First-principles data

At the r2SCAN+rVV10 and r2SCAN level, orthorhombic MgZnSe₂ in Pmn2₁, #31 shows a centre of the most intense infrared absorption band of 289 cm-1, an intensity of the strongest infrared line of 202 km/mol, a total IR intensity of 919 km/mol and a frequency of the highest polar LO mode of 331 cm-1.

At the DFT-r2SCAN level, monoclinic potassium trimolybdate (K₂Mo₃O₁₀) in C2/c, #15 shows a centre of the most intense infrared absorption band of 699 cm-1, an intensity of the strongest infrared line of 1548 km/mol, a total IR intensity of 8991 km/mol and a frequency of the highest polar LO mode of 991 cm-1.

At the DFT-r2SCAN level, Li3Al(BO3)2 in P-1 shows a centre of the most intense infrared absorption band of 1367 cm-1, an intensity of the strongest infrared line of 1434 km/mol, a total IR intensity of 8105 km/mol and a frequency of the highest polar LO mode of 1491 cm-1.

At the DFT-r2SCAN level, trigonal lithium hexafluorozirconate shows a centre of the most intense infrared absorption band of 320 cm-1, an intensity of the strongest infrared line of 1093 km/mol, a total IR intensity of 3381 km/mol and a frequency of the highest polar LO mode of 634 cm-1.

According to DFT-r2SCAN, monoclinic LiSb₃O₈ in P2₁/c, #14 has a centre of the most intense infrared absorption band of 489 cm-1, an intensity of the strongest infrared line of 945 km/mol, a total IR intensity of 8929 km/mol and a frequency of the highest polar LO mode of 844 cm-1.

At the r2SCAN+rVV10 and r2SCAN level, trigonal La₂TeS₂ in P3̄m1, #164 shows a centre of the most intense infrared absorption band of 229 cm-1, an intensity of the strongest infrared line of 1422 km/mol, a total IR intensity of 2280 km/mol and a frequency of the highest polar LO mode of 300 cm-1.

According to DFT-r2SCAN, orthorhombic perovskite YGaO₃ has a centre of the most intense infrared absorption band of 319 cm-1, an intensity of the strongest infrared line of 716 km/mol, a total IR intensity of 4087 km/mol and a frequency of the highest polar LO mode of 666 cm-1.

According to r2SCAN and HSE06, Ba3ZnRu2O9 in P63/mmc has a centre of the most intense infrared absorption band of 631 cm-1, an intensity of the strongest infrared line of 3429 km/mol, a total IR intensity of 12828 km/mol and a frequency of the highest polar LO mode of 720 cm-1.

According to DFT-r2SCAN, SrCaAl4O8 in Imm2 has a centre of the most intense infrared absorption band of 786 cm-1, an intensity of the strongest infrared line of 1340 km/mol, a total IR intensity of 8557 km/mol and a frequency of the highest polar LO mode of 975 cm-1.

At the DFT-r2SCAN level, monoclinic Ho₂HgO₄ in C2/m, #12 shows a centre of the most intense infrared absorption band of 294 cm-1, an intensity of the strongest infrared line of 1017 km/mol, a total IR intensity of 4663 km/mol and a frequency of the highest polar LO mode of 723 cm-1.

According to DFT-r2SCAN, Zn2SiO4-III in Pnma has a centre of the most intense infrared absorption band of 895 cm-1, an intensity of the strongest infrared line of 777 km/mol, a total IR intensity of 3950 km/mol and a frequency of the highest polar LO mode of 1031 cm-1.

At the r2SCAN+U and HSE06 level, monoclinic BaCo₂Si₂O₇ in C2/c, #15 shows a centre of the most intense infrared absorption band of 922 cm-1, an intensity of the strongest infrared line of 925 km/mol, a total IR intensity of 7523 km/mol and a frequency of the highest polar LO mode of 1037 cm-1.

According to DFT-r2SCAN, orthorhombic Sr₂BiAlS₅ in Cmc2₁, #36 has a centre of the most intense infrared absorption band of 345 cm-1, an intensity of the strongest infrared line of 506 km/mol, a total IR intensity of 4236 km/mol and a frequency of the highest polar LO mode of 500 cm-1.

At the r2SCAN+U and HSE06 level, triclinic MnTiV₂O₆ in P1, #1 shows a centre of the most intense infrared absorption band of 431 cm-1, an intensity of the strongest infrared line of 1625 km/mol, a total IR intensity of 11618 km/mol and a frequency of the highest polar LO mode of 747 cm-1.

According to r2SCAN+rVV10 and r2SCAN, GeO in Imm2 has a centre of the most intense infrared absorption band of 368 cm-1, an intensity of the strongest infrared line of 554 km/mol, a total IR intensity of 1256 km/mol and a frequency of the highest polar LO mode of 697 cm-1.

According to DFT-r2SCAN, CaScF5 in Immm has a centre of the most intense infrared absorption band of 491 cm-1, an intensity of the strongest infrared line of 843 km/mol, a total IR intensity of 2749 km/mol and a frequency of the highest polar LO mode of 669 cm-1.